Calculated properties

r2SCAN+rVV10 predicts that the reaction Si-O + H2O → Si-OH + H-O of one molecule with one Si-O bond in Hf2Si2O5N2 in non-crystalline form (cleaving one typical 1.7 Å bond, attacked Si center with 3 O and 1 N ligands, leaving O linked to 2 Si and 1 Hf, angles to the bond at the leaving atom 121° and 127°) (remark: a learned potential made the glass; other bonds change too) has a ZPE(pre-reaction complex) − ZPE(free molecule) − ZPE(empty glass) of 0.14 eV, a ZPE correction to the barrier measured from the separated reactants (free gas and empty glass) of 0.03 eV and a zero-point energy correction to the reaction energy (relative to the free gas and the empty glass) of 0.13 eV.
scalar-relativistic r2SCAN predicts that an isolated neutral Ni–Zn atom pair (minimum-energy electronic state among those found) has an energy of the HOMO with the atoms 1.2 Å apart of -3.91 eV, an energy of the HOMO with the atoms 1.3 Å apart of -3.66 eV, an energy of the HOMO with the atoms 1.4 Å apart of -3.62 eV, an energy of the HOMO with the atoms 1.5 Å apart of -3.67 eV, an energy of the HOMO with the atoms 1.6 Å apart of -3.39 eV and an energy of the HOMO with the atoms 1.8 Å apart of -4.28 eV.
PBEsol gives decohesion between adjacent (111) planes in Co (Fm-3m, #225) (interlayer spacing 2.00 Å at the cleavage plane) a cohesive stress at a rigid separation of 1.05 Å of 26.6 GPa, a cohesive stress at a rigid separation of 1.4 Å of 17.7 GPa, a cohesive stress at a rigid separation of 1.9 Å of 8.98 GPa, a cohesive stress at a rigid separation of 2.6 Å of 2.88 GPa and a cohesive stress at a rigid separation of 3.6 Å of 0.35 GPa.
r2SCAN + one-dimensional multiphonon theory with HSE06 coupling gives substitutional Cd on the Si site in zinc-blende Si0.5Ge0.5 (F-43m, #216) (chemically ordered alloy, total spin moment of 1 μ_B in the -1 charge state and 0 μ_B in the -2 charge state) (remark: less sure for a partly filled level; the carrier changes its orbital on the way; from an extrapolated curve; other routes probably dominate; such values missed their lab check badly, and real capture can be far faster) a direct NMP hole capture cross section, 300 K, charge state -2 of 3.2e-21 cm².
transition-state theory on r2SCAN+rVV10 predicts that one Ar atom in HfO2 in non-crystalline form (bottleneck geometry for a single cell: centre to nearest atom of the empty glass 1.43 Å, ring composition 5 Hf and 5 O, shortest guest–glass separation Ar···O 2.46 Å) (remark: not checked against measurements; a learned potential made the glass; bonds of the glass change; uncertain by an order of magnitude or more; a real film may be far more permeable) has a log10 P at 25 °C for that cell (dilute-gas permeability P in mol/(m·s·Pa)) of -102.2, a log10 P at 200 °C for that cell (dilute-gas permeability P in mol/(m·s·Pa)) of -69.7 and a log10 P at 400 °C for that cell (dilute-gas permeability P in mol/(m·s·Pa)) of -53.3.
HSE06-D3(BJ)//r2SCAN+rVV10 gives the reaction C2H2(g) → C2H2* (addition to dangling bonds; one C atom bonds to each site) at the two atoms of the upper terrace's last dimer (bare Si and bare Si) on stepped silicon (001)-(2×1) surface, rebonded SB edge structure, all other surface sites capped by H (4.73 nm² supercell) (remark: not checked against measurements; one of the step's bonds has already formed) an adsorption energy of the reactant before it reacts (negative values mean binding) of -0.76 eV.
transition-state theory on optB88-vdW//r2SCAN+rVV10 predicts that the reaction Hthd → C11H19O2* + H* (by C-H scission; Hthd = 2,2,6,6-tetramethyl-3,5-heptanedione (enol)) on bare Mo(110) (1.54 nm² cell, gas at 10 Pa) (remark: r2SCAN+rVV10 missed its lab check on sticking probabilities; assumes that the H is carried off; with estimated vibrations) has a log10 of the net rate per site in s⁻¹ at 150 °C, for this reaction in the absence of competing ones of 4.3, a log10 of the net rate per site in s⁻¹ at 250 °C, for this reaction in the absence of competing ones of 4.2, a log10 of the net rate per site in s⁻¹ at 350 °C, for this reaction in the absence of competing ones of 4.2 and a log10 of the net rate per site in s⁻¹ at 450 °C, for this reaction in the absence of competing ones of 4.2.
r²SCAN gives substitutional W on the Ta site in Ta2N (P-31m, #162) (remark: not checked against measurements) a dissolution energy of W with elemental bulk W and Ta as reference states of 1.42 eV.
transition-state theory on rev-vdW-DF2//r2SCAN+rVV10 (no better than guessing on published processes) predicts that the initial uptake of RuO4 after the inhibitor 2,2,6,6-tetramethyl-3,5-heptanedione (enol) (100 Pa; a layer with a one-molecule gap in each cell wherever it stays) on adsorbate-free Cu(111) against model SiOCH (methylated a-SiO2, 2.8 Si-bound CH3 and 1.4 OH per square nanometre) (precursor partial pressure 10 Pa) (remark: this method missed its lab check on sticking probabilities; first steps on ideal surfaces, not a film's selectivity; one patch of a glass that a learned potential made; the slab may have a lower form; this approach missed its lab check on selectivity; uptake on Cu(111) may be too high; uptake on SiOCH may be too low) has a log10 of the relative uptake rate on Cu(111) versus SiOCH at 150 °C of 13.8, a log10 of the relative uptake rate on Cu(111) versus SiOCH at 250 °C of 11.9 and a log10 of the relative uptake rate on Cu(111) versus SiOCH at 350 °C of 10.6.
harmonic transition-state theory on optB88-vdW//rev-vdW-DF2 predicts that the reaction Al(CH3CH(CH2)CH3)2Br* → Al(CH3CH(CH2)CH3)Br* + CH3CH(CH2)CH3* on Al-terminated Al3Ti(110) (remark: the same calculation in rev-vdW-DF2 missed its lab check on barriers; no saddle, as the path falls straight to the products) has a log10 k_fwd (s⁻¹) at 200 °C of 13.0, a log10 k_fwd (s⁻¹) at 300 °C of 13.1, a log10 k_fwd (s⁻¹) at 400 °C of 13.1, a 300 °C reverse rate constant per site at unit coverages, log10(k/s⁻¹) of 9.3 and a log10 of the reaction probability per gas-surface collision at 300 °C of 0.0.
r²SCAN gives Cu at the coincidence-site interface joining Ru(0001) to TiN(001) (1 solute per 1.01 nm², 16:11 surface unit cell match, twist angle 4.3°, TiN strain 3.1% and -0.2%) (remark: this method missed its lab check; an idealized interface, with no sites tried inside the TiN; may not be fully relaxed) a change in Griffith work of interfacial separation per solute atom (Rice-Wang, negative if embrittling), solute on the ruthenium fracture surface of 0.37 eV and a change in ideal work of separation per area, solute remaining on the Ru surface of 0.06 J/m^2.
scalar-relativistic PBE0 predicts that an isolated pair of neutral Y and Os atoms (lowest electronic state found, relative to the separate atoms) (remark: not checked against measurements; lacks spin-orbit coupling, which matters here) has a pair potential V(r) at r = 1.1 Å of 135.2 eV, a pair potential V(r) at r = 1.2 Å of 81.44 eV, a pair potential V(r) at r = 1.3 Å of 48.02 eV, a pair potential V(r) at r = 1.4 Å of 27.10 eV, a pair potential V(r) at r = 1.5 Å of 14.08 eV and a pair potential V(r) at r = 1.6 Å of 6.169 eV.
r2SCAN+rVV10 gives the reaction [C2H5O]* + Hf(MeCp)2Me(OMe) → Me* + [C2H5O]Hf(MeCp)2(OMe) (Hf(MeCp)2Me(OMe) = methoxo(methyl)bis(methylcyclopentadienyl)hafnium) at a full inhibitor layer of ethanol (bound by EtOH → C2H5O* + ½ H2; 5.7 per nm²), less one molecule per cell, on clean Ru(0001) surface (surface cell area 1.57 nm²) (remark: not checked against measurements; an unconfirmed saddle) a saddle-point energy relative to the isolated reactants of 0.69 eV and a surface reaction barrier starting from the adsorbed state of 1.39 eV.
LAK on r2SCAN geometries gives an In atom (neighbours O at 2.01, 2.04, 2.06 and 2.10 Å; nearest metal Zn at 2.88 Å; 4.49 Å from the defect) at an O vacancy (charge +1; the missing O was bonded to 2 Ga and 1 Zn; nearest metals Ga at 1.7 Å, Zn at 2.9 Å, Ga at 3.0 Å, Ga at 3.1 Å and Ga at 3.3 Å) in amorphous In-Ga-Zn-O (In:Ga:Zn = 1:3:2) (remark: a learned potential made the glass; this form is never the stable one in HSE06) a s-like net spin within the atom's PAW radius of 0.007 electrons, a spin-up minus spin-down p occupancy of the atom's PAW sphere of 0.004 electrons and a net spin of d character in the atom's projector augmented-wave sphere of 0.000 electrons.
rev-vdW-DF2 gives a single silver solute atom on a substitutional site 4.6 Å below the (111) surface of platinum (remark: this method missed its lab check on pure metals) a ΔE_sub (Ag from Ag(s), Pt to Pt(s)) of 0.11 eV.
r2SCAN with half a core hole predicts that an O atom (of a hydroxyl; neighbours Ga at 2.00 Å (which has 6 O), In at 2.18 Å (6 O), In at 2.51 Å (6 O); H at 0.993 Å; 0.99 Å from the defect) at interstitial H (charge +1; as a hydroxyl; nearest metals Ga at 2.4 Å, In at 2.6 Å, In at 2.6 Å, In at 2.9 Å and Ga at 3.2 Å) in amorphous In-Ga-Zn-O (In:Ga:Zn = 4:1:1) (broadening of 1 eV, energy axis shifted so the ZnO peak matches experiment) (remark: not checked against measurements; a learned potential made the glass) has a cross section at the 1st of 2 maxima in the O K-edge NEXAFS spectrum of 0.86 Mb and an oxygen K-edge photoabsorption cross section at peak 2 of 2 of 1.46 Mb.
HISS predicts that substitutional N at the O site in amorphous InGaZnO4 (fourfold-coordinated O site, originally 1.90 Å from Ga, 2.13 Å from Zn, 2.18 and 2.25 Å from two In, Fermi level at the bottom of the conduction band, ½N2 and ½O2 as references) (remark: a learned potential made the glass; not checked against measurements, and a related check on crystals missed; a single hole may be bound too weakly; one site in one model) has an E_f (q = 0) of 4.97 eV.
PBEsol gives Ti2C (Fd-3m) (r2SCAN structure) an average Fermi velocity of 3.45 ×10⁵ m/s.
r2SCAN+rVV10 gives the reaction N-H* + Ru(PhEt)(Et-chd) → N-Ru(Et-chd)(PhEt·H)* (Ru(PhEt)(Et-chd) = (1-ethyl-1,4-cyclohexadiene)(ethylbenzene)ruthenium) at a full inhibitor layer of acetic acid (bound by AcOH + NH2* → C2H3O2* + NH3; 4.3 per nm²), less one molecule per cell, on amorphous Si3N4 with 4.3×10¹⁴ cm⁻² NH2 and 4.3×10¹⁴ cm⁻² NH (surface cell area 1.16 nm²) (remark: a spectator ligand has slipped on or left its metal; an unconfirmed saddle; one patch of a glass that a learned potential made; the slab has a lower form) a Bader charge of the reacting N atom at the transition state of -1.96 e, a Bader charge of the reacting H atom at the transition state of 0.13 e, a Bader charge of the reacting Ru atom at the transition state of 0.68 e and a Bader charge of the reacting C atom at the transition state of -0.08 e.
transition-state theory on rev-vdW-DF2//r2SCAN+rVV10 gives the reaction [C4H9N]H* + Ru(EtCp)2 → [C4H9N]Ru(EtCp)* + EtCpH (Ru(EtCp)2 = bis(ethylcyclopentadienyl)ruthenium) at a full inhibitor layer of butylamine (bound by BuNH2 → C4H10N* + ½ H2; 5.6 per nm²), less one molecule per cell, on clean TiN (100) facet (10 Pa gas pressure, 1.78 nm² cell) (remark: not checked against measurements; a lower path may exist; from a constrained structure, not a true saddle; the final products' energy is unknown; with estimated vibrations) a log10 of the net rate per site in s⁻¹ at 150 °C, for this reaction in the absence of competing ones of -67.8, a log10 of the net rate per site in s⁻¹ at 250 °C, for this reaction in the absence of competing ones of -55.0 and a log10 of the net rate per site in s⁻¹ at 350 °C, for this reaction in the absence of competing ones of -46.3.
r2SCAN+rVV10//rev-vdW-DF2 gives surface-bound AlCl4 on aluminum-terminated Al3Ta(110) (remark: the same calculation in rev-vdW-DF2 missed its lab check) a ΔEf (vs. Al(s), HCl(g), H2(g)) of -7.04 eV.
ωB97M-V/SMD//B3LYP-D4 with 12 explicit outer waters predicts that the reaction [Mn(H2PO4)(H2O)5]⁺(aq) ⇌ [Mn(HPO4)(H2O)5](aq) + H⁺(aq) (ligand, in any protonation state: phosphate) (remark: this method missed its lab check; the method's mean absolute error on like measurements is 1.6 log units) has a dissociation constant (pKa, 25 °C) of 4.2 and a ΔG° of reaction at 25 °C of 24.2 kJ/mol.
DD-r2SCAN gives Mn on Al's site in alpha-Al2O3 (R-3c) (in its lowest form at each charge) (remark: not checked against measurements) a ΔV_rel (q = +1, EF = EV) of 1.3 Å³ and a relaxation volume (charge state +1, electron reservoir at the CBM) of 9.3 Å³.
ωB97M-V/SMD//B3LYP-D4 predicts that the aqueous oxidation of the Si-Si bond of SiF-Si under the dimer of a nine-atom cage cut from Si(100) and capped with H (a cluster model of silicon) by peracetic acid (3 further explicit waters, etchant at 1 mol/L, multistep oxidation) (remark: this method missed its lab check; the change with temperature is unreliable) has an effective activation Gibbs energy at 80 °C (maximum rise above the lowest preceding minimum, reactants included) of 84.7 kJ/mol and a decadic logarithm of the Eyring–Polanyi rate per bond in s⁻¹ at 80 °C with etchant at 1 mol dm⁻³ of 0.3.